Q: What does HSE06 give for ScHf$_2$NbO$_8$ [I$\bar{4}$]?
A: The volume is 11 Å³/atom.